Calculated properties

r²SCAN run on GdCuAl₃ (space group I4mm, #107) finished: computed band gap = 0.00 eV
HSE run on Ag₂Mg₂TeO₆ (space group C2/m, #12) finished: computed band gap = 2.62 eV
DD-r2SCANH with spin-orbit coupling run on AcBN₂ (space group P1̄, #2) finished: computed band gap = 3.54 eV
r²SCAN run on AcIr₂Sn₂ (space group P4/nmm, #129) finished: computed band gap = 0.00 eV
HSE run on Ge₄SiTe₆ (space group Cc, #9) finished: computed band gap = 1.01 eV
r²SCAN run on Cr₅B₆ (space group Cmmm, #65) finished: computed band gap = 0.00 eV
HSE run on Ba5Bi2O2 (space group Ima2) finished: computed band gap = 1.50 eV
HSE run on ScNbN₂ (space group P6₃/mmc, #194) finished: computed band gap = 0.42 eV
HSE run on SrCaLaBiO₆ (space group Pc, #7) finished: computed band gap = 4.08 eV
HSE run on Ca₃Ga₂P₄ (space group C2/c, #15) finished: computed band gap = 1.67 eV
r2SCANh run on Y₂HgO₄ (space group Fd3̄m, #227) finished: computed band gap = 2.59 eV
HSE run on LaPtI (space group P3̄m1, #164) finished: computed band gap = 1.42 eV
HSE run on Ba₃As₄ (space group Fdd2, #43) finished: computed band gap = 1.01 eV
HSE run on 10H-SiC (space group P3m1, #156) finished: computed band gap = 2.90 eV; vs experiment: SiC (α (hexagonal), P63mc): band gap = 2.9 eV
r2SCAN+rVV10 run on Th7Te12 (space group P-6) finished: computed band gap = 0.00 eV
HSE run on HgZn₃O₄ (space group Pmn2₁, #31) finished: computed band gap = 1.23 eV
HSE run on Ag₂HgSnTeS₃ (space group P1, #1) finished: computed band gap = 0.94 eV
HSE run on Cu₂AlBSe₄ (space group I4̄, #82) finished: computed band gap = 2.65 eV
r²SCAN run on Mo3Fe3C (space group Fd-3m) finished: computed band gap = 0.00 eV
HSE run on Mg₂Ge₃O₈ (space group C2/m, #12) finished: computed band gap = 5.35 eV
r²SCAN run on LiSbO₃ (space group R3c, #161) finished: computed band gap = 2.79 eV
r²SCAN run on HfSn (space group P213) finished: computed band gap = 0.00 eV
r²SCAN run on TiGe (space group P213), no spin finished: computed band gap = 0.00 eV
HSE run on Rh₂UO₆ (space group P4₂/mnm, #136) finished: computed band gap = 2.13 eV